CrCo4Ga3 in Pmmm | MACE-MPA-0 (machine-learned potential) | frequency of the lowest Γ-point optical mode (negative values denote imaginary frequencies) 80.71 cm-1
InGaAlSb3 in Cm, -1.5% axial strain in the [001] direction | DFT (r2SCAN) | frequency of the lowest Γ-point optical mode (negative values denote imaginary frequencies) 50.07 cm-1